DFT results

According to MS2, tetragonal La₂Cu₃ZnSn₄ (space group P4̄m2, No. 115) has a calculated band gap of 0.00 eV.
According to r²SCAN+D3(BJ), the Pb_{Sn} defect in trigonal Hf₂SnS₃Se₃ (space group P3m1, No. 156) (1 of 4 replaced) has a lattice constant a of 3.714 Å, a lattice constant c of 18.20 Å, a mean distance from the doped site to its 6 nearest neighbours of 2.673 Å and a change in volume per atom of 0.758 %.
According to HSE03, the (112̄0) surface of rhombohedral PtPd₂Ge₄ (space group R3̄m, No. 166) (9.8-Å-thick slab) has a density of states within about 0.2 eV of the Fermi level of 0.309 states/eV per atom.
At the PET-MAD-S 1.6 (machine-learned potential) level, orthorhombic Ag₈Au₂Sn₂Bi₃Sb (space group Fmm2, No. 42) (remark: doubtful: the cell and its end members may not have kept one structure) shows an energy of mixing from Ag4AuSnSb2 and Ag4AuSnBi2 in the P-4m2 structure of 1.312 meV/atom.
According to GGA-PBEsol, the (110) surface of tetragonal Co₂Pt (space group I4/mmm, No. 139) (3.7-Å-thick slab) has a surface energy of 2.60 J/m2.
According to r²SCAN+D3(BJ), hcp elemental magnesium (space group P6₃/mmc, No. 194) has a density of states within about 0.4 eV of the Fermi level of 0.355 states/eV per atom.
According to GGA-PBEsol, La substituting for Pu in PuFe3B2 (space group P6/mmm) (16.7% La) (remark: doubtful) has a density of states within about 0.4 eV of the Fermi level of 1.230 states/eV per atom, a spin polarisation near the Fermi level of 60.75 %, a net spin moment of the cell of 12.83 μB and a largest spin moment on one atom of 4.130 μB.
According to GGA-PBEsol, the (110) surface of tetragonal Nb₃In (space group P4/mmm, No. 123) (12.0-Å-thick slab) has a density of states within about 0.2 eV of the Fermi level of 0.876 states/eV per atom.